Calculated properties

[HSEsol] cubic Sc6Sn2N (Fm-3m, cubic): density of states within about 0.2 eV of the Fermi level = 0.752 states/eV per atom
[HSE06] MoW2 (Cmme), on the lattice of TaW2: density of states within about 0.2 eV of the Fermi level = 0.347 states/eV per atom
[rVV10+SOC] trigonal HfSnS2Te2 (P-3m1, trigonal): density of states within about 0.2 eV of the Fermi level = 0.239 states/eV per atom
[HSE06] rhombohedral Zr2Ti3Ir (R-3m, rhombohedral): density of states within about 0.2 eV of the Fermi level = 0.947 states/eV per atom, shear modulus (Hill average) = 57.82 GPa, Young's modulus (Hill average) = 153.1 GPa, elastic constant C11 = 228.8 GPa, elastic constant C12 = 86.49 GPa, elastic constant C13 = 110.1 GPa
[mBEEF] tetragonal ZrHfCN (I-4m2, tetragonal): density of states within about 0.2 eV of the Fermi level = 0.214 states/eV per atom
[r2SCAN] rhombohedral Zr2Hf3Ir (R-3m, rhombohedral): density of states within about 0.2 eV of the Fermi level = 0.975 states/eV per atom
[r2SCAN] tetragonal WVPd4 (P4/mmm, tetragonal): density of states within about 0.2 eV of the Fermi level = 0.863 states/eV per atom, Drude plasma energy (mean over directions) = 5.958 eV, Drude plasma energy (in the basal plane) = 6.645 eV, Drude plasma energy (along c) = 4.264 eV, resistivity times mean free path, ρλ (mean over directions) = 7.446 10⁻¹⁶ Ω m², resistivity times mean free path, ρλ (in the basal plane) = 6.086 10⁻¹⁶ Ω m²
[HSE06] RbAu5 (P6/mmm): density of states within about 0.2 eV of the Fermi level = 0.207 states/eV per atom
[LDA] SnMoSe4 (Cm): density of states within about 0.2 eV of the Fermi level = 0.401 states/eV per atom, shear modulus (Hill average) = 21.41 GPa, Young's modulus (Hill average) = 56.37 GPa, Poisson's ratio (Hill average) = 0.317
[HSE06] trigonal Pb4SiGe3 (P3m1, trigonal): density of states within about 0.2 eV of the Fermi level = 0.063 states/eV per atom
[PBEsol] orthorhombic RhCu2Al4 (Cmmm, orthorhombic): density of states within about 0.2 eV of the Fermi level = 0.242 states/eV per atom, shear modulus (Hill average) = 85.28 GPa, Young's modulus (Hill average) = 212.6 GPa, Poisson's ratio (Hill average) = 0.246, longitudinal speed of sound in a polycrystal = 6.692 km/s, transverse speed of sound in a polycrystal = 3.883 km/s
[LDA] trigonal Sc2O (P-3m1, trigonal): density of states within about 0.2 eV of the Fermi level = 0.952 states/eV per atom, mean Fermi velocity = 2.365 10⁵ m/s
[revTPSS] tetragonal TiPdIrAu (I-4m2, tetragonal), using the TiPdNiAu cell parameters: density of states within about 0.2 eV of the Fermi level = 0.485 states/eV per atom, mean Fermi velocity = 4.410 10⁵ m/s
[MS-B86bl] LaRu2SiAs (I4mm), +1% biaxial strain in the (001) plane: density of states within about 0.2 eV of the Fermi level = 0.411 states/eV per atom, energy relative to the unstrained cell = 3.301 meV/atom, mean in-plane stress, positive in tension = 3.244 GPa
[vdW-DF3-opt1] trigonal InAl3N3P (P3m1, trigonal): density of states within about 0.2 eV of the Fermi level = 0.083 states/eV per atom
[r2SCAN] orthorhombic VPd (Pmma, orthorhombic), uniaxially strained by +1.5% along [100]: density of states within about 0.2 eV of the Fermi level = 1.219 states/eV per atom, mean Fermi velocity = 2.867 10⁵ m/s, energy relative to the unstrained cell = 2.630 meV/atom, uniaxial stress, positive in tension = 3.747 GPa
[r2SCAN] Ge3C (P-3m1): density of states within about 0.2 eV of the Fermi level = 0.140 states/eV per atom, shear modulus (Hill average) = 57.62 GPa, Young's modulus (Hill average) = 144.1 GPa, elastic constant C11 = 155.6 GPa, elastic constant C12 = 65.99 GPa, elastic constant C13 = 44.78 GPa
[HSE06] rhombohedral Zr6CSb (R-3, rhombohedral), using the Ti6CSb cell parameters: density of states within about 0.2 eV of the Fermi level = 0.600 states/eV per atom
[LDA] tetragonal ScCuAl2 (P4/mmm, tetragonal): density of states within about 0.2 eV of the Fermi level = 0.494 states/eV per atom, mean Fermi velocity = 5.625 10⁵ m/s
[AM05] hexagonal SrCu3Ag2 (P6/mmm, hexagonal) (remark: doubtful): density of states within about 0.2 eV of the Fermi level = 0.451 states/eV per atom
[HSE12s] orthorhombic CaIr2B2 (Fddd, orthorhombic), using the SrIr2B2 cell parameters: density of states within about 0.2 eV of the Fermi level = 0.109 states/eV per atom
[PBEsol] cubic Nb6RuSn (Pm-3, cubic): density of states within about 0.2 eV of the Fermi level = 0.877 states/eV per atom, shear modulus (Hill average) = 83.62 GPa, Young's modulus (Hill average) = 220.0 GPa, elastic constant C11 = 360.9 GPa, elastic constant C12 = 117.5 GPa, elastic constant C44 = 64.79 GPa
[optPBE-vdW] TaPdGe (P-62m): density of states within about 0.2 eV of the Fermi level = 0.827 states/eV per atom
[r²SCAN+rVV10] rhombohedral PdCu2Sn4 (R-3m, rhombohedral): density of states within about 0.2 eV of the Fermi level = 0.343 states/eV per atom